Simulation summary

Compound  Symmetry  System  Method  Remark  Result  expt.
hexagonal N3Nb2Ta  P63mc  -  MS1  -  DOS within ~0.4 eV of EF 0.296 states/eV per atom  -
orthorhombic AlGaYZn2  F222  -  LDA  -  DOS within ~0.4 eV of EF 0.241 states/eV per atom; E_mix (ref. YZn2Ga2 and YZn2Al2, both I4/mmm) -4.863 meV per atom  -
orthorhombic Mo9NbW2  Immm  +1.5% isotropic strain within the (010) plane  HSE06  -  DOS within ~0.4 eV of EF 0.432 states/eV per atom; average in-plane stress (σxx + σyy)/2 (tensile > 0) 6.660 GPa  -
cubic NiSn2  Fm-3m  -  AM05  doubtful  DOS within ~0.4 eV of EF 0.375 states/eV per atom  -
D03 Mg3Nd  -  -  PBEsol+SOC  -  DOS within ~0.4 eV of EF 1.892 states/eV per atom; maximum spin magnetic moment on a single atom 3.141 μB; largest orbital moment magnitude on any atom 2.695 μB  ordered moment = 1.3 μB (DO3, for Nd, 2 K, neutron diffraction)
tetragonal Cu4MgP2  P42/mnm  -2.4% isotropic strain within the (001) plane  HSE03  -  DOS within ~0.4 eV of EF 0.091 states/eV per atom; E_strained − E_unstrained 8.622 meV per atom; average in-plane stress (σxx + σyy)/2 (tensile > 0) -4.372 GPa  -
hexagonal N3VW2  P-62c  -  vdW-DF-cx  -  DOS within ~0.4 eV of EF 0.525 states/eV per atom  -
Ir2CoNiCu2Al6  I4mm  -  LDA  -  DOS within ~0.4 eV of EF 0.289 states/eV per atom  -
triclinic HfNbS4Se4Sn2  P-1  -  r2SCAN  -  DOS within ~0.4 eV of EF 0.233 states/eV per atom  -
tetragonal Cu6TaVZn4  I4/mmm  at 10 GPa  HSE06  doubtful: it relaxed to a cell whose proportions differ from the given one's by over 8%  DOS within ~0.4 eV of EF 0.336 states/eV per atom  -
orthorhombic CaNbO3  Imma  -  HSE06  -  DOS within ~0.4 eV of EF 0.274 states/eV per atom  -
trigonal ScTi  P-3m1  periodic 2/2 multilayer  PBEsol  -  DOS within ~0.4 eV of EF 1.444 states/eV per atom; near-EF spin polarization -1.35 %; Voigt–Reuss–Hill shear modulus 35.32 GPa; isotropic Young's modulus in the Voigt–Reuss–Hill (VRH) scheme 92.12 GPa; maximum spin magnetic moment on a single atom 0.105 μB; ħω_p (directional average) 3.231 eV  -
Ca2N2H  C2/c  -  r2SCAN  -  DOS within ~0.4 eV of EF 0.333 states/eV per atom; highest Γ-point phonon frequency of the simulation cell 1274 cm^-1  -
Mg4CuZn  I422  -  TM  -  DOS within ~0.4 eV of EF 0.351 states/eV per atom  -
cubic CdMg2Nd  Fm-3m  -  r2SCAN  -  DOS within ~0.4 eV of EF 1.335 states/eV per atom; near-EF spin polarization 73.99 %; maximum spin magnetic moment on a single atom 3.538 μB; E_mix (ref. Mg3Nd and Cd3Nd, both Fm-3m) 8.992 meV per atom  -
monoclinic La2Ni2Zn  C2/m  -  HSEsol  -  DOS within ~0.4 eV of EF 0.542 states/eV per atom  -
orthorhombic Au2PSbSr2  Amm2  -  r2SCAN  -  DOS within ~0.4 eV of EF 0.185 states/eV per atom; highest Γ-point phonon frequency of the simulation cell 237.4 cm^-1  -
BaZnGe  P4/nmm  -  HSE06  -  DOS within ~0.4 eV of EF 0.143 states/eV per atom  -
tetragonal AuMg2PtSb2  P-4m2  -  PBEsol  -  DOS within ~0.4 eV of EF 0.229 states/eV per atom; Voigt–Reuss–Hill shear modulus 41.36 GPa; isotropic Young's modulus in the Voigt–Reuss–Hill (VRH) scheme 107.9 GPa; highest Γ-point phonon frequency of the simulation cell 250.1 cm^-1; E_mix (ref. MgPtSb and MgAuSb, both F-43m) -30.14 meV per atom; νH 0.305  -
hexagonal N6Nb5Ta  P-62m  -  HSE06  -  DOS within ~0.4 eV of EF 0.144 states/eV per atom  -
tetragonal Ca3P4Ru4Sr  I4mm  -  r2SCAN+SOC  -  DOS within ~0.4 eV of EF 0.513 states/eV per atom  -
trigonal In2NSb  P3m1  constrained to the In2NAs lattice  r2SCAN  -  DOS within ~0.4 eV of EF 0.243 states/eV per atom  -
PtAu2Cu9  P-3m1  -  PBEsol  -  DOS within ~0.4 eV of EF 0.272 states/eV per atom; Voigt–Reuss–Hill shear modulus 68.05 GPa; isotropic Young's modulus in the Voigt–Reuss–Hill (VRH) scheme 181.4 GPa; elastic stiffness constant C11 291.9 GPa; elastic stiffness constant C12 136.0 GPa; elastic stiffness constant C13 116.2 GPa  -
trigonal As2CrHf  P-3m1  +2% biaxial strain in (0001), no Poisson relaxation  SCAN  -  DOS within ~0.4 eV of EF 0.447 states/eV per atom; maximum spin magnetic moment on a single atom 3.325 μB  -